θ-CuAl2 (112)[1-10] symmetric tilt grain boundary with Cl replacing Cu, segregant areal density 1.21 nm^-2 by PBEsol (remark: not checked against measurements; may include another fault beside the boundary; a lower structure may exist) → ΔE_seg, most stable site, referenced to the like site in bulk CuAl2 (negative for binding) -1.72 eV